Calculated properties

Task: estimate the r²SCAN result for Hf₆ON₂ [P3̄1m].
Answer: ρ_calc 13.39 g cm⁻³, decomposition energy ΔE_d (compound minus competing phases) 23 meV atom⁻¹, cohesion energy 7.22 eV/atom and density of states at the Fermi energy 0.46 per eV per atom

Q: What does LDA give for K₂ZrGe₂O₇ [C2/c]?
A: The ρ_calc is 4.29 g cm⁻³ and the decomposition energy ΔE_d (compound minus competing phases) is -21 meV atom⁻¹.

Q: What does r²SCAN give for RuIr₂ [Immm]?
A: The ρ_calc is 19.26 g cm⁻³, the decomposition energy ΔE_d (compound minus competing phases) is 5 meV atom⁻¹, the cohesion energy is 6.86 eV/atom and the density of states at the Fermi energy is 0.88 per eV per atom.

Q: What does r2SCAN+rVV10 give for MnTa3Se8 [Imm2]?
A: The ρ_calc is 7.82 g cm⁻³, the decomposition energy ΔE_d (compound minus competing phases) is 47 meV atom⁻¹, the cohesion energy is 5.01 eV/atom and the density of states at the Fermi energy is 0.36 per eV per atom.

Q: What does r²SCAN give for Bi₅S₇ [C2/m]?
A: The ρ_calc is 6.65 g cm⁻³, the decomposition energy ΔE_d (compound minus competing phases) is 68 meV atom⁻¹, the cohesion energy is 3.02 eV/atom and the density of states at the Fermi energy is 0.35 per eV per atom.

Task: estimate the r²SCAN result for Nb₃Si [I4̄].
Answer: ρ_calc 7.48 g cm⁻³, decomposition energy ΔE_d (compound minus competing phases) 47 meV atom⁻¹, cohesion energy 6.44 eV/atom and density of states at the Fermi energy 0.69 per eV per atom
In the lab, Nb3Si (Ti3P type, P42/n) shows a density of 7.53 g/cm³.

Task: estimate the r²SCAN result for Sm₆WO₁₂ [R3̄].
Answer: ρ_calc 7.68 g cm⁻³ and decomposition energy ΔE_d (compound minus competing phases) -17 meV atom⁻¹

Q: What does r2SCAN+U give for orthorhombic V₂O₅ [Pmmn]?
A: The ρ_calc is 3.38 g cm⁻³ and the decomposition energy ΔE_d (compound minus competing phases) is 11 meV atom⁻¹.
In experiments on it, the density is 3.35 g/cm³ (orthorhombic, theoretical density).

Task: estimate the r²SCAN result for Al₈SbP₇ [F4̄3m].
Answer: ρ_calc 2.67 g cm⁻³, decomposition energy ΔE_d (compound minus competing phases) 42 meV atom⁻¹ and cohesion energy 4.08 eV/atom

Task: estimate the r2SCAN+rVV10 result for Li2PtIn [F-43m].
Answer: ρ_calc 8.58 g cm⁻³, decomposition energy ΔE_d (compound minus competing phases) -47 meV atom⁻¹, cohesion energy 3.59 eV/atom and density of states at the Fermi energy 0.34 per eV per atom

Task: estimate the r²SCAN result for Ni₄Ga₃Ge [R3].
Answer: ρ_calc 8.73 g cm⁻³, decomposition energy ΔE_d (compound minus competing phases) 12 meV atom⁻¹, cohesion energy 4.23 eV/atom and density of states at the Fermi energy 0.24 per eV per atom

Task: estimate the r2SCAN+rVV10 result for BaBi2Nb2O9 [I4/mmm].
Answer: ρ_calc 7.77 g cm⁻³, decomposition energy ΔE_d (compound minus competing phases) 13 meV atom⁻¹ and cohesion energy 5.84 eV/atom